Calculated properties

[optB88-vdW//rev-vdW-DF2] reaction TaCl5(g) + 13/2 Si2Cl6(g) → TaSi2(s) + 11 SiCl4(g) (remark: this method missed its lab check, putting depositions too far uphill): reaction energy (electronic) = -0.97 eV, Gibbs free energy change at 200 °C for gaseous reactants and products each at 1 bar = -2.76 eV, Gibbs free energy change at 300 °C for gaseous reactants and products each at 1 bar = -3.08 eV, Gibbs free energy change at 400 °C for gaseous reactants and products each at 1 bar = -3.38 eV
[transition-state theory on HSE06-D3(BJ)//r2SCAN+rVV10] amorphous SiO2 film surface with an areal OH density of 4.1/nm², iodoethane adsorbed, lateral cell area 1.45 nm², under 10 Pa of gas (remark: not checked against measurements; one patch of a glass that a learned potential made; the slab has a lower form): log10 of the equilibrium fractional coverage by the intact molecule at 250 °C, ignoring reactions = -4.5
[transition-state theory on rev-vdW-DF2//r2SCAN+rVV10] mixed NH2- and H-terminated Si(100)-(2×1), one of each on every dimer, NH2 all on one side of the dimer row, reaction N-H* + MoO2Cl2 → N-MoO2Cl* + HCl (first ligand exchange), lateral cell area of 1.18 nm² (remark: r2SCAN+rVV10 missed its lab check on barriers; the products lie above the transition state): log10(rate/s⁻¹) per free site from the gas at 1 Torr, 300 °C = 4.4, log10(rate/s⁻¹) per free site from the gas at 1 Torr, 400 °C = 3.6, log10 of the rate constant in s⁻¹ from the adsorbed state at 100 °C = 7.5, log10 of the rate constant in s⁻¹ from the adsorbed state at 200 °C = 8.5, log10 of the rate constant in s⁻¹ from the adsorbed state at 300 °C = 9.1, log10 of the rate constant in s⁻¹ from the adsorbed state at 400 °C = 9.6
[r²SCAN] non-crystalline In-Ga oxide of metal composition In:Ga = 1:1, O atom (bonded to 1 In and 2 Ga; 2.76 Å from the defect) at an O vacancy holding one H (charge -1; as H on metal; the missing O was bonded to 3 In; nearest metals In at 1.6 Å, In at 2.1 Å, Ga at 3.1 Å, In at 3.5 Å and In at 3.6 Å) (remark: not checked against measurements; a learned potential made the glass; it may ionize in a larger cell; metals trap two of the electrons, and in HSE06 such forms are almost never as stable as charge +1; without the cell's charged background, about 0.2 eV higher per unit of positive charge; with the core hole its sign may differ): initial-state O 1s core-level binding energy shift relative to the O average in the defect-free film = 0.54 eV, initial-state oxygen 1s core-electron binding energy minus that of the same atom without the defect = 0.20 eV
[GGA-PBEsol] Pt diffusion in fcc Cu (bulk) (remark: the same calculation in r2SCAN missed its lab check): E_m of the Pt–vacancy complex on Cu sites = 1.21 eV
[HSE06 + transition-state theory with r2SCAN prefactors] doubly H-occupied O vacancy in amorphous indium gallium zinc oxide (In:Ga:Zn = 1:3:6), site average (remark: a learned potential made the glass; not checked against measurements; a larger cell would probably lower r2SCAN's barrier at some sites): log10 of the lowest-barrier hop rate per second, two H on metals → H2, charge 0, 100 °C = -4.0, log10 of the lowest-barrier hop rate per second, two H on metals → H2, charge 0, 250 °C = 1.0, log10 of the lowest-barrier hop rate per second, two H on metals → H2, charge 0, 400 °C = 3.7
[LAK ΔSCF on r2SCAN geometries] amorphous In-Ga-Zn-O (In:Ga:Zn = 3:1:2), Zn atom (neighbours O at 1.94, 2.04, 2.16 and 2.21 Å; H at 1.66 Å; nearest metal Zn at 2.90 Å; 1.66 Å from the defect) at interstitial H (charge -1; as H on metal; nearest metals Zn at 1.7 Å, In at 2.0 Å, Ga at 2.9 Å, Zn at 2.9 Å and Zn at 3.2 Å) (remark: not checked against measurements; a learned potential made the glass; usually not the lowest form at this charge; without the cell's charged background, about 0.2 eV higher per unit of positive charge): Zn 2p BE shift vs. mean Zn BE of the defect-free film = 0.27 eV
[ωB97X-D3(BJ)] gaseous ZnMeEt⁺, doublet, cation of: ethyl(methyl)zinc: zero-point energy correction = 2.673 eV
[r2SCAN+rVV10] wurtzite Al0.75Sc0.25N containing 16.7 at.% yttrium relative to total cations, (0001) film, -2% biaxial strain, one Al28Sc12Y8N48 SQS, single-domain: clamped-ion piezoelectric constant e33 = -0.63 C/m2, e33 (internal-strain contribution) = 2.63 C/m2, clamped-ion elastic stiffness C33 = 360 GPa
[HSE] polar orthorhombic hafnium(IV) oxide (space group Pca21), copper incorporated on the hafnium sublattice (remark: this method missed its lab check on levels): zero-phonon line energy E_ZPL for capture of a hole by the defect with charge -3 = 4.18 eV, reorganization energy for hole capture by the q = -3 defect = 1.64 eV, ⟨ħω⟩ (h⁺ capture, initial q = -3) = 48 meV, HR factor S, lower limit (h⁺ capture, charge state -3) = 34.0, classical barrier ΔE_b for non-radiative hole capture in the -3 charge state = 0.99 eV, luminescence band maximum for radiative capture of a hole by the defect with charge -3 = 2.54 eV
[rev-vdW-DF2] indium atom replacing tellurium in a free-standing 2H-MoTe2 monolayer (remark: such values missed their lab check): donor level (1+/0) above E_v = 0.36 eV, donor level (1+/0) below E_c = 0.75 eV, (+1/0) charge transition level relative to the vacuum level = -4.72 eV, acceptor level (0/1-) above E_v = 0.59 eV, acceptor level (0/1-) below E_c = 0.52 eV, (0/-1) charge transition level relative to the vacuum level = -4.49 eV
[ωB97M-V//ωB97X-D3(BJ)] gas-phase dissociation Rh(iPr-amd)(CO)2⁺ → Rh(iPr-amd)(CO)⁺ + CO, iPr-amd: N,N'-diisopropylacetamidinato (remark: not checked against measurements): energy of dissociation at 0 K = 1.71 eV
[r2SCAN+rVV10] adsorbed SiF2 on a bare α-Al2O3 (0001) surface, coverage 0.73 per nm², reacted: split into Si (on O) and 2 × F (on Al), 2 Si-F bonds opened (remark: not checked against measurements; other products may be lower): ΔE_ads, reactive, from the gas phase (exothermic < 0) = -3.72 eV
[PBE0-D4//rev-vdW-DF2] solid Al(C14H26N3)(Et)2 (C14H26N3 has SMILES CC(C)(C)NCc1ccc(CNC(C)(C)C)[n-]1), molecular crystal, sp. gr. P21/c, Z(primitive) = 4 (remark: the same calculation in rev-vdW-DF2 missed its lab check on differences between like compounds; the molecule's bonding changes as it leaves the crystal): electronic sublimation energy (no vibrational corrections) = 127.2 kJ/mol, molar enthalpy of sublimation at T = 298 K, taken as the electronic sublimation energy minus 2RT = 122.3 kJ/mol, dispersion component (D4) of the static energy of sublimation = 129.5 kJ/mol
[rev-vdW-DF2] cyclo[CCCHCHCHCH]_ad + O_ad → cyclo[CCCCHCHCH]_ad + OH_ad on the (111) surface of Ir (remark: not checked against measurements): reaction energy with each species adsorbed separately = 0.89 eV
[r2SCAN with HSE06 band edges] Ge (germanium), substitutional oxygen impurity, atoms exchanged with reservoirs of the pure elements (remark: an unsure finite-size correction; not checked against measurements): formation energy for E_F in the middle of the band gap = 0.28 eV, favoured charge state with the Fermi energy at the middle of the band gap = -1 e
[LC-ωPBE-D3(BJ)/SMD//B3LYP-D4] the aqueous cleavage of the Si-O bond of Si(OSiH3)(OH)F-OSiH3 (a cluster model of SiO2) by HF, 3 further explicit waters, etchant at 1 mol/L, an alternative to the lowest path found, associative path (remark: this method missed its lab check): effective activation Gibbs energy at 25 °C (maximum rise above the lowest preceding minimum, reactants included) = 47.6 kJ/mol
[GGA-PBEsol] Mo-terminated A15 Mo3Si(001) / 7 atomic planes of N-terminated rock-salt TiN(111) / Mo-terminated A15 Mo3Si(001) junction, bottom-up, matched 3:10:3 in-plane cells, ≤ 3.9% lattice strain, aligned close-packed directions (remark: the same calculation in r2SCAN missed its lab check; an idealized interface; a lower structure may exist): W_ad between TiN and the overlying Mo3Si = 4.43 J/m²
[GGA-PBEsol] anatase TiO2 co-doped with 1 Mg on Ti and 2 F on O sites per 16 formula units, stress-free C2 structure, lowest-energy arrangement identified, parent anatase axes, a ≤ b (remark: the same calculation in PBEsol on the r2SCAN+rVV10 structure missed its lab check): ε_∞,aa = 6.36, relative permittivity at optical frequencies for E ∥ b = 6.36, ε^∞_cc = 5.74
[r2SCAN+rVV10//rev-vdW-DF2] the reaction CHNH2* → CNH2* + H* on Co(0001) (remark: not checked against measurements): reaction energy with each species adsorbed separately = -0.46 eV
[B2GP-PLYP-D3(BJ)//ωB97X-D3(BJ)] gas-phase dissociation BMe(NMe2)2 → B(NMe2)2 + CH3 (remark: not checked against measurements): bond dissociation energy at 0 K = 4.17 eV
[rev-vdW-DF2] Mo–ligand bond scission in Mo(CH3C(O)CC(CH3)O)(acac)* yielding Mo(acac)* + CH3C(O)CC(CH3)O* on Mo(110), acac: acetylacetonate (remark: the barrier may be too low, as DFT didn't follow the whole path; the barrier may be far too high, as the path may not begin at the reactant's lowest pose; DFT didn't follow the whole path): Mo-O bond length in the transition state (breaking bond) = 2.73 Å, abs(ν_imag) at the TS, rigid slab = 90 cm-1, net QTAIM charge on the adsorbate in the transition state = -2.86 e, zero-point vibrational energy correction to the forward reaction barrier = -0.07 eV
[ωB97X-D3(BJ)] gaseous ZrCl2(OiPr), name: dichloro(isopropoxo)zirconium: zero-point energy correction = 2.744 eV
[LAK on r2SCAN geometries] InGaZnO4 (amorphous, quench rate = 3 K/ps), O atom (bonded to 1 In, 2 Ga and 1 Zn; 3.77 Å from the defect) at an O vacancy holding two H (charge 0; as two H on metals; the missing O was bonded to 3 Ga; nearest metals Ga at 1.6 Å, Ga at 2.1 Å, Ga at 2.8 Å, Ga at 2.9 Å and Zn at 3.3 Å) (remark: such values missed their lab check; a learned potential made the glass; includes a lasting rearrangement of the glass): ¹⁷O C_Q = -2.45 MHz
[r²SCAN] interstitial Mg impurity in hydrogenated silicon carbonitride dielectric (amorphous SiCN:H, [H] = 39 at.%), averaged over cells with only the lowest-energy site of each counted (remark: not checked against measurements; the glass is a bond-switching model): transition level (2+/0) above E_v = 1.18 eV
[r2SCAN+rVV10] amorphous Ta2O5 with 4.7 OH per nm², carrying the product of O-H* + Ru(dmbd)(CO)3 → O-Ru(CO)3(dmbd·H)*, reaction Ru(CO)3(dmbd·H)* + H2 → RuH(CO)3(dmbd·H)* + H* (with that H on an atom that held the fragment), 1.27 nm² cell (remark: not checked against measurements; one patch of a glass that a learned potential made; the precursor's own reaction is doubtful; the saddle may be that of another motion; the slab has a lower form): activation energy E_a referenced to the adsorbed state = 1.00 eV, transition-state level, with the zero of energy at the separated reactants = 0.89 eV
[RPBE//rev-vdW-DF2] adlayer of atomic Si on Mo/Si-terminated tetragonal MoSi2(110), lateral cell area: 1.25 nm² (remark: not checked against measurements; lies above a mixture of thinner and denser layers in rev-vdW-DF2): average formation energy per adsorbate at a coverage of 5.6 nm⁻², relative to gas-phase SiH4 and H2 = -0.15 eV, average formation energy per adsorbate at a coverage of 8.0 nm⁻², relative to gas-phase SiH4 and H2 = -0.13 eV
[r²SCAN] amorphous In-Zn oxide (In:Zn = 1:2), In atom (neighbours O at 2.08, 2.10, 2.11 and 2.17 Å; H at 1.95 Å; nearest metal Zn at 2.98 Å; 1.95 Å from the defect) at an O vacancy holding two H (charge +1; as two H on metals; the missing O was bonded to 2 In and 2 Zn; nearest metals Zn at 1.9 Å, In at 2.1 Å, In at 2.3 Å, Zn at 3.0 Å and Zn at 3.4 Å) (remark: a learned potential made the glass; this form is never the stable one in HSE06): s contribution to the local spin moment in the PAW sphere = -0.001 electrons, l = 1 projected spin population in the atom's PAW augmentation sphere = 0.001 electrons, net spin of d character in the atom's projector augmented-wave sphere = 0.001 electrons
[r2SCAN+rVV10] a 2-atom Ru cluster on monolayer MoSe2, lowest heaped or upright form: minimum intra-cluster Ru-Ru bond length = 2.28 Å, shortest interatomic distance to Se in the surface = 2.40 Å, sum of the Bader charges of the cluster atoms = 0.26 e, sum of the Hirshfeld spin moments of the cluster atoms = 4.9 μ_B, E_adh, frozen free-cluster reference (positive = bound) = 2.16 eV
[r2SCAN+rVV10] a free-standing (110) film of 8 cation layers cut from monoclinic (P21/c) Hf0.5Zr0.5O2, Hf and Zr in alternate planes, at +1.5% biaxial strain, bare (remark: not checked against measurements): surface energy γ (mean of both faces, relative to the equally strained crystal) = 1.74 J/m², relative energy (unstrained monoclinic P21/c bulk taken as zero) = 552.4 meV per cation, bulk energy difference ΔE (equally strained parent crystal minus unstrained monoclinic P21/c) = 17.0 meV per cation, absolute electrostatic potential energy difference between the vacuum regions on either side of the slab = 0.03 eV
[RPBE//rev-vdW-DF2] NH3 adsorbed on Ru(0001) precovered with 1.9 chd per nm², 1.59 nm² cell, chd: 1,3-cyclohexadiene (remark: the same calculation in rev-vdW-DF2 missed its lab check on clean surfaces; the clean surface's cell may differ in width): ΔE_ads relative to the clean surface (positive = weaker adsorption) = 0.38 eV
[r2SCAN + Boltzmann transport with a constant mean free path] YPdGa (space group Pnma), r2SCAN-relaxed structure, b < a < c (remark: this method missed its lab check; the bands' parts of the mean Hall coefficient nearly cancel, so unequal scattering could change even its sign): ordinary low-field Hall coefficient R_H for B ∥ a at 295 K (negative for electrons) = -1.22 ×10⁻¹⁰ m³/C, ordinary R_H at 295 K (H ∥ b, low-field limit, negative if electron-like) = -1.75 ×10⁻¹⁰ m³/C, ordinary Hall coefficient R_0 in the low-field limit (T = 295 K, H ∥ c, negative for electrons) = -0.293 ×10⁻¹⁰ m³/C, orientation-averaged normal Hall coefficient at 295 K (low field, negative for n-type conduction) = -1.09 ×10⁻¹⁰ m³/C